First-principles data

With DFT-r2SCAN, we obtain for H-decorated O vacancy near the interface of amorphous Al<sub>2</sub>O<sub>3</sub> on amorphous InGaZnO<sub>4</sub> (0.6 Å into the amorphous Al2O3 from interface 1) (remark: one site in one model; shallow levels aren't counted; the passivant doesn't stay bonded at the defect; its depth differs with its charge) a stable charge q between the valence and conduction band edges of a-InGaZnO<sub>4</sub> of 3 e.

With DFT-r2SCAN, we obtain for interstitial H near the interface of amorphous SiO2 on amorphous InGaZnO4 (model 2) (0.6 Å into the amorphous InGaZnO4 from interface 1, bonded to 1 O at charge +1, bonded to 1 In + 1 Zn at charge -1) (remark: one site in one model; shallow levels aren't counted; includes a wider rearrangement of the stack) a stable charge q between the valence and conduction band edges of a-InGaZnO<sub>4</sub> of 1 e.

With HISS, we obtain for W on Ga's site with added H near the interface of amorphous HfO2 on amorphous InGaZnO4 (2.8 Å into the amorphous InGaZnO4 from interface 1) (remark: one site in one model; shallow levels aren't counted; includes a wider rearrangement of the stack) a stable charge q between the valence and conduction band edges of a-InGaZnO<sub>4</sub> of 4 e.